r2SCAN predicts that Li2GaRhTi2O8 (space group Cmc21) has a cell volume per atom of 10 Å³ per atom.
r2SCAN predicts that a neutral Mg vacancy (Vac_Mg) in MgVO2 (space group P2/m) (Mg-rich limit) has an E_f of 1.6 eV.
the RPA on formation and cohesion (on r2SCAN's orbitals) gives Hf6Pd8Al3Sn3 (space group P-4m2) a RPA cohesive energy of 5.07 eV/atom.
r2SCAN predicts that Zr2SnGe2Te (space group Cmcm) has a calculated E_gap of 0.0 eV.